Computed values

Crystal, Symmetry, Case, Functional, Remark, Surface energy σ [J/m2]
Y16PdAl15O48, P-1, (011) surface, PBEsol, may be polar, 1.6
InTe5, #8, (201) facet, r2SCAN+rVV10, perhaps lowered by a distortion, 0.3
Zn2SeS, #115, (112) facet, r2SCAN+rVV10, -, 0.6
Sc3Ni2, #148, "(11-20) facet, nonmagnetic calculation", r²SCAN, -, 1.4
Li2TaNbO6, #146, (01-12) facet, r²SCAN, -, 1.0
Pd6P, #14, (010) facet, r²SCAN, -, 1.4
CuSbSe, #31, (120) facet, r²SCAN, -, 0.4
ZnZrNb2O8, #3, (10-1) facet, r²SCAN, -, 1.7
LiBSe2, I-42d, (102) surface, r²SCAN, -, 0.4
MgAl2Ge2, #164, (0001) facet, r²SCAN, -, 0.6
Pt3Al, Pm-3m, (110) surface, r²SCAN, -, 2.0
BiInTe2, #166, (0001) facet, r2SCAN+rVV10, -, 0.3
Sb3TeS6, P21/m, (10-2) surface, r2SCAN+rVV10, perhaps lowered by a distortion, 0.2
NaNbO3 (phase Q), -, (011) facet, r2SCAN+rVV10, -, 1.1
Ti3TaN, #221, (100) facet, r2SCAN+rVV10, -, 2.3
Ge3Si, #115, (001) facet, r2SCAN+rVV10, may be polar, 1.3
AgCdInSe3, #20, (310) facet, r2SCAN+rVV10, -, 0.5
Sr3GeN3, R-3, (3-2-12) surface, r²SCAN, -, 0.7
Sr4As2O, #139, (103) facet, r2SCAN+rVV10, -, 0.9
Pd6InBi, P4/mmm, (112) surface, r²SCAN, -, 1.2
Tl2ThTe3, #12, (10-1) facet, r²SCAN, -, 0.3
TlLaMo2O8, #82, (112) facet, r²SCAN, -, 0.3
KInBr3, P-3, (12-30) surface, r2SCAN+rVV10, -, 0.2
CaLa2Te4, #10, (110) facet, r2SCAN+rVV10, -, 0.5